Crystal, Symmetry, System, Functional, Remark, Result
"hydroxylated monoclinic HfO2(-111), with 2.3 terminal OH and 2.3 bridging OH per nm²", -, "ordered monolayer of the silanetriol C10H7F17O3Si (O-H* + R-Si(OH)3 → O-Si(OH)2R* + H2O, R = 1H,1H,2H,2H-perfluorodecyl), 2.29 molecules per nm², 1 per cell", BEEF-vdW on rev-vdW-DF2 geometries, "not checked against measurements; the silanes aren't cross-linked; protons moved, so the layer isn't quite the equation's product; includes a rearrangement of the surface", reaction energy per molecule relative to the uncoated surface and gas-phase molecules (negative = favorable) -1.77 eV
α-In₂Se₃-type GaInS₃ monolayer ordered S-Ga-S-In-S upward, -, "a polar form but with AbBaC stacking, at its own relaxed lattice constant, the polar form being the fourfold-metal-below one", r2SCAN+rVV10, not checked against measurements, energy relative to the polar form 3.15 meV per 5-atom cell
O on N's site with added H near the interface of Si3N4 on the polar faces of Al0.25Ga0.75N, -, "4.1 Å from interface 1 on the Al₀.₂₅Ga₀.₇₅N side, metal-face Al₀.₂₅Ga₀.₇₅N(0001) in contact with Si₃N₄", r2SCAN meta-GGA, one site in one model; a metastable level in HSE06; the passivant doesn't stay bonded at the defect; its depth differs with its charge; the same calculation in HSE06 missed its lab check, energy of the +2/+1 transition level relative to the valence-band edge of Al₀.₂₅Ga₀.₇₅N 2.36 eV
solution-phase oxidation of the Si-Si linkage of Si(OH)₃-Si(SiH₃)(GeH₃)₂ (a molecular cluster representing SiGe) by HO₂⁻ in water, -, "stepwise oxidative pathway, 1 M etchant, 3 added explicit waters", ωB97M-V/SMD//B3LYP-D4, this method missed its lab check, "ΔE_elec of the reactant complex vs. separated reactants -90.6 kJ/mol; electronic energy of TS1 (Si–O bond formation and H transfer) relative to the separated reactants -58.2 kJ/mol; electronic energy ΔE of the addition intermediate referenced to the free reactants -79.9 kJ/mol; electronic energy of the second transition state relative to the separated reactants, Si-O forms, Si-Si breaks, O-O breaks and H transfer -48.8 kJ/mol; product complex (PC) electronic energy relative to infinitely separated reactants -597.3 kJ/mol"
F2 adsorbed on bare bixbyite In2O3(111), -, "coverage 0.56 per nm², reacted: split into 2 × F (on In), 1 F-F bond opened", HSE06-D3//r2SCAN+rVV10, not checked against measurements; other products may be lower, E_ads for reactive adsorption from the gas phase (negative if exothermic) -3.79 eV
TaSi2, P6222, "free-standing 0.59 nm diameter [2-1-10] nanowire, 9 atoms per repeat, as Ta3Si6, 300 K, current along the wire", RPBE on rescaled r2SCAN geometries, not checked against measurements; partly reconstructed from the ideal cut, ballistic conductance G with a rigid -0.2 eV shift of the Fermi level 2.81 G₀; ballistic conductance G with a rigid -0.1 eV shift of the Fermi level 1.48 G₀; ballistic conductance G with a rigid +0.1 eV shift of the Fermi level 1.01 G₀; ballistic conductance G with a rigid +0.2 eV shift of the Fermi level 1.32 G₀
a free-standing (110) film of 8 cation layers cut from cubic (Fm-3m) ZrO2, -, with 3 H2O taken up on each face per 36 Å² cell, r2SCAN+rVV10, "not checked against measurements; the film left that phase as it relaxed, and what it became depends on the search; some molecules are loosely bound and turn easily; sensitive to the arrangement of H", average bond length in cation layer 1 from the surface with the higher vacuum level 2.104 Å; average bond length in cation layer 2 from the surface with the higher vacuum level 2.126 Å; average bond length in cation layer 3 from the surface with the higher vacuum level 2.137 Å; average bond length in cation layer 4 from the surface with the higher vacuum level 2.136 Å; average bond length in cation layer 5 from the surface with the higher vacuum level 2.138 Å; average bond length in cation layer 6 from the surface with the higher vacuum level 2.140 Å
MgO, Fm-3m, "Na on Mg's site next to Ti on Mg's site, charge 0, spin 1/2, about Cs symmetry, nucleus: O with 4 Mg at 2.02 to 2.15 Å, 1 Ti at 2.05 Å and 1 Na at 2.23 Å, 2.05 Å from the atom with the most spin", DD-PBE0 on HSE06 geometries, -, "isotropic hyperfine interaction with the oxygen-17 nucleus 1.11 MHz; axial component of the ¹⁷O hyperfine tensor, (A∥ − A_iso)/2 -3.98 MHz; ¹⁷O quadrupole coupling constant -1.19 MHz; net spin within the atom's Voronoi cell 0.024 electrons"
GaP, -, "Nb_Ga, charge +1, spin 1/2, about D2d symmetry, nucleus: P with 3 Ga at 2.39 to 2.41 Å and 1 Nb at 2.42 Å, 2.42 Å from the atom with the most spin, mean of 4 alike", PBEsol on HSE06 geometries, the isotropic part lacks core polarization; in a test radical the isotropic part was over 25% off the all-electron value, A_iso(³¹P) -39.6 MHz; b(³¹P) (A∥ = a + 2b) -2.59 MHz
reaction SiH(CH₃)₃* → SiH(CH₃)₂* + CH₃* on Ir(111) precovered with 3.1 acac per nm², -, "1.61 nm² cell, acac: acetylacetonate", RPBE//rev-vdW-DF2, "the layer has a lower arrangement that the search missed; the layer rearranges into a lower form than its reference; the search may have missed a lower arrangement of the layer; the barrier may be too low, as DFT didn't follow the whole path; the reactant is unbound in this method, so this means little", "ETS − EIS, with the adsorbed reactant as initial state 3.51 eV"
Ni₂Si, "Pnma, orthorhombic", interstitial sulfur (Sᵢ) diffusion, PBEsol on rescaled r2SCAN geometries, "not checked against measurements; the small cell strains the interstitial, raising its energy; the small cell strains the saddle, raising its energy; an unconverged hop may be higher", migration barrier for 3D diffusion without ZPE correction 0.52 eV; activation energy for three-dimensional migration including r2SCAN zero-point energy 0.51 eV
amorphous indium gallium zinc oxide with an atomic ratio of In:Ga:Zn = 10:1:1, -, "O atom (bonded to 4 In; 2.88 Å from the defect) at an O vacancy holding two H (charge +2; as one H on metal and a hydroxyl; the missing O was bonded to 2 In and 1 Ga; nearest metals Ga at 1.8 Å, In at 2.0 Å, In at 2.3 Å, In at 3.2 Å and In at 3.5 Å)", r2SCAN meta-GGA, "not checked against measurements; a learned potential made the glass; without the cell's charged background, about 0.2 eV higher per unit of positive charge; with the core hole its sign may differ", initial-state oxygen 1s core-electron binding energy minus its mean value in the film without defects 0.60 eV; initial-state O 1s core-level shift (CLS) from the same atom's binding energy in the pristine structure 0.33 eV
a-C:H with a hydrogen content of 36 at.% (simulation cell C₉₆H₅₄), -, "reaction C-C + HBr → C-Br + H-C of one molecule with one C-C bond, at one 1.58 Å bond picked for a low transition state, with the attacked C bonded to 1 H and 2 C, and the leaving C to 4 C at angles of 91°, 113° and 133° to the bond", PBE0-D3(BJ) on r2SCAN+rVV10 geometries, the glass is a bond-switching model; the search may have missed a lower form, computed Γ-point band gap of the product supercell 3.60 eV
clean (111) surface of aluminum, -, "N atom (bonded to 2 C and Zr) of intact adsorbed ZrCp(NMe2)3, adsorbate coverage of 0.91 per nm²", PBEsol ΔSCF on r2SCAN+rVV10 geometries, "its lab check passed, but had no case like this; partly dissociated, with a bond stretched by over 18%; the hole is probably overscreened in this small cell; a charge-transfer final state, so the main line may lie higher", "N 1s binding energy (referenced to the Fermi level, calibrated to one measured line) 398.48 eV"
alpha-quartz GeO₂, "P3₁21, trigonal", "B_Ge, total magnetic moment 2 μB for q = +1 and 1 μB for q = 0, metastable configuration at q = +1", HSE06 hybrid DFT, the same atoms are lower as another defect; from an extrapolated curve; such values missed their lab check, "reorganisation energy λ for q = +1, starting at the q = 0 equilibrium geometry 1.03 eV; mean number of phonons emitted (Huang–Rhys factor) on relaxing in charge state +1 from the charge 0 geometry 29"
the reaction Zr(CH3O)(MeCp)2(CH3)* → Zr(CH3O)(MeCp)2(CH2)* + H* on Al-terminated D023-ZrAl3(110), -, -, rev-vdW-DF2, this method puts whole depositions too far uphill, "reaction energy E_rxn, non-interacting separate adsorbates -0.68 eV"